First-principles data

[HSE06+D3] GaSF in Pnnm: volume = 18.0 Å^3/atom